Ga₂O₃ in the amorphous state, O atom (bonded to 3 Ga; 3.21 Å from the defect) at an O vacancy (charge +2; the missing O was bonded to 3 Ga; nearest metals Ga at 1.4 Å, Ga at 2.0 Å, Ga at 2.3 Å, Ga at 2.7 Å and Ga at 3.3 Å); HSE06 on r2SCAN geometries (remark: such values missed their lab check; a learned potential made the glass); C_Q(¹⁷O): 4.98 MHz
amorphous gallium-zinc oxide (5:1 Ga:Zn), O atom (bonded to 4 Ga at 1.85 to 2.13 Å) (the higher in coupling of 2 such), quenched, defect-free, sample ID 8; r2SCAN with semicore states (remark: such values missed their lab check; a learned potential made the glass); C_Q(¹⁷O): 2.29 MHz
In₂O₃ in the amorphous state, O atom (bonded to 4 In; 2.78 Å from the defect) at an O vacancy holding one H (charge +1; as H on metal; the missing O was bonded to 4 In; nearest metals In at 2.2 Å, In at 2.3 Å, In at 2.3 Å, In at 2.6 Å and In at 3.9 Å); HSE06 on r2SCAN geometries (remark: such values missed their lab check; a learned potential made the glass; the sign means little, as η is near 1); C_Q(¹⁷O): 1.97 MHz
amorphous InGaZnO4 of low density (5.24 g/cm³), O atom (bonded to 2 Ga and 1 Zn; 3.87 Å from the defect) at an O vacancy with one H 4.2 Å away (charge -1; as H on metal; the missing O was bonded to 2 In and 1 Zn; the metals nearest to the vacant site are In at 1.6 Å, In at 1.8 Å, Zn at 2.2 Å, Zn at 2.6 Å and In at 3.4 Å); DFT-r2SCAN (remark: such values missed their lab check; a learned potential made the glass; metals trap two of the electrons, and in HSE06 such forms are almost never as stable as charge +1; the sign means little, as η is near 1); C_Q(¹⁷O): -3.90 MHz; η (EFG): 0.95
amorphous In-Ga-Zn oxide (In:Ga:Zn = 2:3:1), O atom (bonded to 2 In and 1 Ga; 3.83 Å from the defect) at an O vacancy with one H 2.1 Å away (charge -1; as H on metal; the missing O was bonded to 1 In and 2 Ga; the metals nearest to the vacant site are Ga at 1.6 Å, Ga at 1.6 Å, In at 2.3 Å, Ga at 3.5 Å and Ga at 3.8 Å); HSE06 on r2SCAN geometries (remark: such values missed their lab check; a learned potential made the glass; metals trap two of the electrons, and in HSE06 such forms are almost never as stable as charge +1); C_Q(¹⁷O): 5.15 MHz
amorphous indium-zinc oxide (1:5 In:Zn), O atom (bonded to 3 In and 1 Zn; 3.03 Å from the defect) at an O vacancy holding one H (charge +1; as H on metal; the missing O was bonded to 2 In and 2 Zn; nearest metals Zn at 1.9 Å, In at 2.2 Å, In at 2.4 Å, Zn at 2.7 Å and Zn at 3.6 Å); HSE06 on r2SCAN geometries (remark: such values missed their lab check; a learned potential made the glass); C_Q(¹⁷O): 2.54 MHz
amorphous In-Zn oxide (In:Zn = 1:3), O atom (neighbours Zn at 2.06 Å (which has 4 O), Zn at 2.08 Å (4 O), In at 2.13 Å (4 O), In at 2.17 Å (5 O); 2.64 Å from the defect) at an O vacancy holding one H (charge +1; as H on metal; the missing O was bonded to 1 In and 3 Zn; nearest metals Zn at 1.7 Å, Zn at 2.2 Å, In at 2.2 Å, Zn at 2.5 Å and Zn at 3.2 Å); DFT-r2SCAN (remark: such values missed their lab check; a learned potential made the glass); C_Q(¹⁷O): 2.33 MHz; η (EFG): 0.46
amorphous In-Ga oxide (In:Ga = 2:1), O atom (bonded to 2 In and 1 Ga; 3.93 Å from the defect) at an O vacancy (charge +2; the missing O was bonded to 2 In and 1 Ga; nearest metals Ga at 2.1 Å, In at 2.3 Å, In at 2.4 Å, In at 3.4 Å and In at 3.6 Å); HSE06 on r2SCAN geometries (remark: such values missed their lab check; a learned potential made the glass); C_Q(¹⁷O): 3.87 MHz